1. As2Rb2Si (Ibam, orthorhombic): r2SCAN+rVV10 and r2SCAN ⟨ħω_LO⟩ 19 meV
2. B6O12SeZn4 (I-43m, cubic), positive charge carriers (holes): r2SCAN + SOC thermopower at 600 K for a doping level of 1e+18 cm⁻³ 835 μV/K, thermopower at 600 K for a doping level of 1e+19 cm⁻³ 636 μV/K, thermopower at 600 K for a doping level of 1e+20 cm⁻³ 438 μV/K, thermopower at 600 K for a doping level of 1e+21 cm⁻³ 244 μV/K
3. CaCd2As2 (calcium cadmium arsenide) (P-3m1, trigonal), positive charge carriers (holes): r2SCAN + SOC (remark: The undoped crystal's own electrons and holes change the coefficient by 10 μV/K or more up to 10¹⁸ per cm³ at 900 K, and the second set's often at heavier doping and lower temperature too. Those values hang on the gap, and on giving electrons and holes the same relaxation time. r2SCAN usually makes a gap too narrow. HSE06 gives these bands a gap of 0.87 eV) thermopower at 600 K for a doping level of 1e+18 cm⁻³ 543 μV/K, thermopower at 600 K for a doping level of 1e+19 cm⁻³ 352 μV/K, thermopower at 600 K for a doping level of 1e+20 cm⁻³ 183 μV/K, thermopower at 600 K for a doping level of 1e+21 cm⁻³ 68 μV/K
4. Zr(SO4)2 (Pnma), electrons: r2SCAN + SOC maximum PF/τ at 300 K 15 ×10¹⁰ W/(m K² s), maximum PF/τ at 600 K 23 ×10¹⁰ W/(m K² s), maximum PF/τ at 900 K 26 ×10¹⁰ W/(m K² s)
5. Zn2MnTe3 (zinc manganese telluride) (Cc, monoclinic): r2SCAN+rVV10 and PBEsol+U highest LO frequency of the IR-active modes 212 cm^-1
6. barium aluminum oxide (P6322, hexagonal): DFT (r2SCAN) (remark: has imaginary modes; without LO-TO splitting) highest phonon wavenumber at q = 0 (without LO–TO splitting) 971 cm^-1
7. ussingite (AlHNa2O9Si3): DFT (r2SCAN) root-mean-square displacement of Na along one axis at 298 K 0.126 Å, root-mean-square displacement of Al along one axis at 298 K 0.080 Å, root-mean-square displacement of H along one axis at 298 K 0.145 Å, root-mean-square displacement of Si along one axis at 298 K 0.078 Å, root-mean-square displacement of O along one axis at 298 K 0.106 Å
8. Ag4TiS4 (silver titanium sulfide) (I-42m, tetragonal): DFT (r2SCAN) Ti–S nearest-neighbor distance 2.31 Å, Ag–S nearest-neighbor distance 2.54 Å
9. Gd5Ru2O12 (gadolinium ruthenium oxide) (C2/m, monoclinic), evaluated at temperature T = 300 K: DFT (r2SCAN) phonon frequency below which 50% of the heat is carried for a grain size of 100 nm 79 cm^-1, phonon frequency below which 90% of the heat is carried for a grain size of 100 nm 271 cm^-1
10. Ca2AlTaO6 (calcium aluminum tantalum oxide) (P21/c, monoclinic), evaluated at temperature T = 300 K: DFT (r2SCAN) 50% thermal conductivity accumulation frequency 80 cm^-1, 90% thermal conductivity accumulation frequency 304 cm^-1
11. Cs3Er2Br9 (cesium erbium bromide) (R-3c, rhombohedral): r2SCAN and r2SCAN+rVV10 ε∞ 3.13, ionic part of the relative permittivity 3.58, index of refraction (n) 1.77, linear birefringence 0.003, below-gap reflectance 0.077, electronic polarisability 49.3 Å³ per formula unit
12. SrSnSe3 (strontium tin selenide) (Pnma, orthorhombic), evaluated at temperature T = 300 K: r2SCAN+rVV10 50% thermal conductivity accumulation frequency 44 cm^-1, 90% thermal conductivity accumulation frequency 120 cm^-1